Calculated properties

Compound; Symmetry; System; Functional; Remark; Result
nickeline (NiAs); P63/mmc; neutral Ni vacancy, 32-atom cell; DFT-PBEsol; -; "average outward movement of the atoms coordinating the defect site -0.047 Å; largest displacement magnitude among host-lattice atoms 0.119 Å"
monoclinic Co2NiSi6; C2/m; neutral cobalt vacancy, 36-atom simulation cell; DFT-r2SCAN; -; near-Fermi-level density of states (DOS, window half-width ≈ 0.4 eV) 0.201 states/eV per atom
CoFe; -; (100) film, about 8 Å thick, with Ru for the outermost Fe; DFT (LDA); -; maximum site-projected spin moment 2.648 Bohr magnetons
VReSe2S2; -; sheet; DFT (LDA); doubtful; ionization potential 5.60 eV